First-principles data

Crystal	Space group	Theory	Static k value
Cu2BaF8	C2	DFT-r2SCAN	6.8
AgSr3SbO6	R-3c	DFT-r2SCAN	13.6